First-principles data

a (10-10)-oriented Rh2Ta3V3 surface (#155) (6.0 Å film) was studied in optB88-vdW (remark: doubtful: it includes the strain energy of another functional's geometry), where its surface energy equals 3.0 J/m².